{"compound": "amorphous MoO3 with 4.1 OH per nm² (a model of molybdenum's native oxide) versus amorphous SiO2 with 4.1 OH per nm²", "system": "initial uptake of tricarbonyl(trimethylenemethane)ruthenium after the inhibitor acetic acid (100 Pa; a full layer wherever it stays), precursor at 10 Pa", "method": "transition-state theory on rev-vdW-DF2//r2SCAN+rVV10 (no better than guessing on published processes)", "remark": "this method missed its lab check on sticking probabilities; first steps on ideal surfaces, not a film's selectivity; one patch of a glass that a learned potential made; the limits are for a further step that takes 1 s or no time; the reference surface relaxed to a lower form; the slab has a lower form; this approach missed its lab check on selectivity; uptake on SiO2 may be too high; uptake on oxidised Mo is rough", "lower limit of log10 of the uptake rate on oxidised Mo over that on SiO2 at 150 °C": 0.8, "upper limit of log10 of the uptake rate on oxidised Mo over that on SiO2 at 150 °C": 2.1}